DFT results

r2SCAN+U predicts that double perovskite Ba2MnWO6 (Fm-3m) has a stabilization energy of the most stable spin configuration found, collinear or not, relative to the trial's own configuration of 0.0 meV per magnetic atom, a noncollinear stabilization energy with the crystal structure held fixed of 0.0 meV per magnetic atom, a stabilisation energy of non-collinear magnetic order with respect to the lowest-energy collinear order of 0.0 meV per magnetic atom, a noncoplanar stabilization energy relative to the most stable coplanar or collinear spin configuration of 0.0 meV per magnetic atom, a stabilization energy of the lowest collinear or noncollinear state relative to the ferromagnet of 8 meV per magnetic atom and a magnetisation with non-collinear order allowed of 0.00 T.